Compound; Space group; Case; Functional; Remark; Surface energy [J/m2]
indium gallium arsenide InGa2As3; P3m1, No. 156; (11-20) slab, film 8.2 angstroms in thickness; PET-OMat-S (machine-learned potential); -; 0.46
t-hafnia; -; (100) slab, film 5.4 angstroms in thickness; RPBE; doubtful: it includes the strain energy of another functional's geometry; 1.51
wurtzite MgTe; P63mc; (10-10) surface, 15.8 Å film; LAK; doubtful: it includes the strain energy of another functional's geometry; 0.38
Zn2SSe; R3m, No. 160; (11-20) slab, film 7.8 angstroms in thickness; SevenNet-l3i5 (machine-learned potential); -; 0.38
gallium aluminum arsenide Ga4AlAs5; Cm, No. 8; (010) slab, film 8.2 angstroms in thickness; DFT (PBE); -; 0.58
thallium gallium diselenide; I4/mcm, No. 140; (100) slab, film 15.6 angstroms in thickness; DFT (PBE); doubtful: it includes the strain energy of another functional's geometry; 0.09
zinc(II) oxide; -; (10-10) slab, film 5.7 angstroms in thickness; PBE+D4; doubtful: it includes the strain energy of another functional's geometry; 1.03
InAlAsSb; P3m1; (11-20) surface, 10.8 Å film; DFT (PBEsol); -; 0.52